First-principles data

- Ag2HgSiOTeSe2 (space group Cm): DFT-r2SCAN energy of mixing from Ag2HgSiOTe3 and Ag2HgSiOSe3 in the Cm structure 7.033 meV/atom